With r²SCAN, we obtain for copper substituted for rhodium at the coincidence interface of RhAl(110) and oxygen-terminated alpha-quartz SiO2(0001) (substituting on the most compressed Rh site, one solute atom per 1.25 nm², matched at 10:6 surface cells, rotated by 0°, SiO2 strained by 0.9% and -1.1%) (remark: not checked against measurements; an idealized interface, with no sites tried inside the SiO2; the partner has distorted) a segregation energy from a substitutional site in bulk RhAl (negative if bound) of -0.53 eV.